* ferroelectric orthorhombic HfO2, Sc at the Hf position (Sc_Hf), charge +1, spin 1, about C1 symmetry, nucleus: O with 3 Hf at 2.06 to 2.16 Å, 2.67 Å from the atom with the most spin: HSE06 (remark: a lower, rearranged state exists; the electron may be partly the host's own) local p-channel spin population (PAW-sphere projection) 0.037 electrons
* alpha-quartz SiO2 in No. 154, Sn–P complex (Sn_Si–P_Si), charge 0, spin 1/2, about C1 symmetry, nucleus: Si with 4 O at 1.59 to 1.63 Å, 3.34 Å from the atom with the most spin: r2SCAN on HSE06 geometries (remark: the isotropic part lacks core polarization) A_iso(²⁹Si) -18.7 MHz, anisotropic part b of the silicon-29 hyperfine interaction (where A∥ = a + 2b) -1.09 MHz